First-principles data

1. h-boron nitride (P6_3/mmc, No. 194), nitrogen–boron divacancy (Va_N–Va_B), at the measured lattice, charge -1, spin 1/2, about C2v symmetry, nucleus: B with 3 N at 1.40 to 1.50 Å, 1.4 Å from the atom with the most spin, mean of 2 alike: HSE (remark: in a test radical the isotropic part was over 25% off the all-electron value) smallest-magnitude ¹¹B A-tensor principal component 6.57 MHz, boron-11 HFC principal value (second largest in magnitude) 9.17 MHz, principal ¹¹B hyperfine coupling constant with the largest absolute value 23.7 MHz, part of the ¹¹B hyperfine constant a_iso due to core-electron spin polarization 0.21 MHz